First-principles data

## PtVSe3Te, ultrathin sheet
DFT (r2SCAN) results
remark: doubtful: the average over energy may be far from the value at the Fermi level itself, and can even change the other way
electronic density of states near the Fermi level (within about 0.4 eV): 0.186 states/eV per atom
spin polarisation near the Fermi level: 43.10 %

## monoclinic AuPt3Hf4 (space group Pm, monoclinic), Ni-for-Au substitution (Ni_Au), sublattice concentration 1/4
DFT (r2SCAN) results
electronic density of states near the Fermi level (within about 0.4 eV): 0.604 states/eV per atom

## (010) monoclinic BiIn4 surface (space group C2/m, monoclinic), film thickness 4.7 Å
hybrid DFT (HSE06) results
remark: doubtful
vacuum work function: 4.34 eV

## monoclinic ordered Mg0.4Zn0.6Se0.6Te0.4 (space group Cm, monoclinic)
evGW0@r2SCAN results
calculated widest gap in the density of states around EF: 2.800 eV
calculated highest occupied to lowest unoccupied eigenvalue gap: 2.800 eV